| compound | case | theory | remark | isotropic ¹⁷O hyperfine constant a_iso [MHz] | smallest-magnitude principal component of the oxygen-17 hyperfine interaction [MHz] | ¹⁷O hyperfine principal value (intermediate in magnitude) [MHz] | largest-magnitude principal value of the ¹⁷O hyperfine tensor [MHz] |
|---|---|---|---|---|---|---|---|
| a-InGaZnO₄ at a low density of 5.24 g/cm³ | O atom (neighbours Ga at 1.88 Å (which has 4 O), Ga at 1.96 Å (3 O), Zn at 2.02 Å (4 O), Zn at 2.20 Å (4 O); 3.05 Å from the defect) at an O vacancy holding one H (charge 0; as H on metal; the missing O was bonded to 2 Ga and 1 Zn; nearest metals Zn at 1.6 Å, Ga at 1.9 Å, Ga at 2.7 Å, Zn at 2.8 Å and Zn at 3.6 Å) | LAK on r2SCAN geometries | not checked against measurements; a learned potential made the glass; this form is never the stable one in HSE06 | -68.5 | -58.8 | -58.9 | -87.9 |
| In-Ga-Zn oxide (amorphous, 1:4:1 metal atomic ratio) | O atom (neighbours Ga at 1.84 Å (which has 4 O), Ga at 1.92 Å (5 O), In at 2.15 Å (4 O); 5.39 Å from the defect) at an O vacancy holding one H (charge 0; as H on metal; the missing O was bonded to 3 Ga and 1 Zn; nearest metals Ga at 1.7 Å, Ga at 1.9 Å, Ga at 2.5 Å, Zn at 2.7 Å and Ga at 3.6 Å) | HSE06 on r2SCAN geometries | not checked against measurements; a learned potential made the glass; it may ionize in a larger cell; this form is never the stable one in HSE06 | -92.0 | -75.0 | -75.0 | -126 |
| In-Ga-Zn oxide (amorphous, 5:1:6 metal atomic ratio) | O atom (neighbours Zn at 1.91 Å (which has 4 O), Zn at 2.06 Å (4 O), Zn at 2.07 Å (4 O), In at 2.14 Å (2 O); 3.1 Å from the defect) at an O vacancy holding one H (charge 0; as H on metal; the missing O was bonded to 2 In and 2 Zn; nearest metals In at 1.6 Å, In at 2.1 Å, Zn at 2.3 Å, Zn at 3.1 Å and Zn at 3.5 Å) | HSE06 on r2SCAN geometries | not checked against measurements; a learned potential made the glass; it may ionize in a larger cell; this form is never the stable one in HSE06 | -50.4 | -39.3 | -39.5 | -72.4 |
| In-Ga-Zn oxide (amorphous, 1:3:2 metal atomic ratio) | O atom (neighbours Ga at 1.85 Å (which has 4 O), Ga at 2.13 Å (5 O), In at 2.22 Å (4 O), In at 2.61 Å (4 O); 2.95 Å from the defect) at an O vacancy with one H 2.4 Å away (charge 0; as H on metal; the missing O was bonded to 2 In, 1 Ga and 1 Zn; the metals nearest to the vacant site are In at 2.0 Å, In at 2.1 Å, Ga at 2.2 Å, Zn at 2.5 Å and Zn at 3.6 Å) | HSE06 on r2SCAN geometries | not checked against measurements; a learned potential made the glass; this form is never the stable one in HSE06 | -140 | -126 | -128 | -166 |
| In-Ga-Zn oxide (amorphous, 2:1:2 metal atomic ratio) | O atom (neighbours Ga at 1.96 Å (which has 3 O), Ga at 2.06 Å (5 O), In at 2.16 Å (5 O), Zn at 2.16 Å (5 O); 4.1 Å from the defect) at an O vacancy holding one H (charge 0; as H on metal; the missing O was bonded to 2 Ga and 1 Zn; nearest metals Ga at 1.7 Å, Zn at 1.9 Å, Ga at 2.3 Å, Zn at 3.0 Å and In at 3.4 Å) | HSE06 on r2SCAN geometries | not checked against measurements; a learned potential made the glass; it may ionize in a larger cell; this form is never the stable one in HSE06 | -77.8 | -67.5 | -68.5 | -97.2 |
| In-Ga-Zn oxide (amorphous, 1:1:2 metal atomic ratio) | O atom (neighbours Zn at 1.98 Å (which has 5 O), Zn at 2.03 Å (3 O), Ga at 2.05 Å (5 O), In at 2.09 Å (4 O); 2.38 Å from the defect) at an O vacancy with one H 4.7 Å away (charge 0; as H on metal; the missing O was bonded to 1 In and 2 Zn; the metals nearest to the vacant site are In at 1.6 Å, Zn at 2.2 Å, Zn at 2.4 Å, Zn at 3.1 Å and Ga at 3.4 Å) | r2SCAN meta-GGA | not checked against measurements; a learned potential made the glass; it may ionize in a larger cell; this form is never the stable one in HSE06 | -46.1 | -30.4 | -30.6 | -77.3 |
| amorphous In-Ga-Zn oxide (In:Ga:Zn = 1:1:4) | O atom (neighbours Zn at 1.98 Å (which has 5 O), Zn at 2.02 Å (4 O), Zn at 2.06 Å (4 O), In at 2.08 Å (3 O); 4.28 Å from the defect) at an O vacancy holding one H (charge 0; as H on metal; the missing O was bonded to 1 In and 2 Zn; nearest metals Zn at 1.6 Å, In at 2.1 Å, In at 2.5 Å, Ga at 3.0 Å and Zn at 3.0 Å) | r2SCAN meta-GGA | not checked against measurements; a learned potential made the glass; this form is never the stable one in HSE06 | -43.4 | -30.3 | -30.7 | -69.2 |
| non-crystalline In-Ga oxide of metal composition In:Ga = 1:5 | O atom (neighbours Ga at 1.96 Å (which has 4 O), Ga at 1.98 Å (5 O), Ga at 2.07 Å (6 O), In at 2.28 Å (5 O); 2.75 Å from the defect) at an O vacancy holding one H (charge 0; as H on metal; the missing O was bonded to 3 Ga; nearest metals Ga at 1.8 Å, Ga at 2.1 Å, Ga at 2.1 Å, In at 3.2 Å and Ga at 3.4 Å) | HSE06 on r2SCAN geometries | not checked against measurements; a learned potential made the glass; it may ionize in a larger cell; this form is never the stable one in HSE06 | -54.6 | -47.5 | -47.7 | -68.6 |